Simulation summary

Crystal & Space group & Case & Functional & d_min(Na–As), q = 0 [Å] & Na off-site displacement, q = 0 [Å] & d_min(Na–As), q = -1 [Å] & Na off-site displacement, q = -1 [Å] & d_min(Na–As), q = -2 [Å] & Na off-site displacement, q = -2 [Å] \\
\hline
Ga7AlAs8 & F-43m & Na on Al's site, an ordered alloy & hybrid DFT (HSE06) & 2.66 & 0.43 & 2.62 & 0.45 & 2.58 & 0.05 \\